Compound	Case	Theory	Remark	Result
α-PbO2-structured TiO2 with 1 S replacing O for every 8 formula units	stress-free	DFT-LDA	the same calculation in r2SCAN+rVV10 missed its lab check; functionals give different forms of the α-PbO2-type cell; these methods wrongly put other TiO2 phases below rutile; the α-PbO2-type cell's phonons weren't tested	relative phase energy E − E(rutile) -32.3 meV per formula unit
α-cristobalite SiO2(101) with 4.9 Q³ silanols/nm²	C atom (in C5H13O2Si; bonded to 3 H and O; one of 2 alike) of the adsorbed product of the step O-H* + Si(nPr)(OMe)3 → O-Si(nPr)(OMe)2* + MeOH, coverage 0.61 per nm²	PBEsol ΔSCF on r2SCAN+rVV10 geometries	its lab check passed, but had no case like this; the product may have lower forms	C 1s binding energy (referenced to the vacuum level of the adsorbate-free surface, calibrated to one measured line) 292.18 eV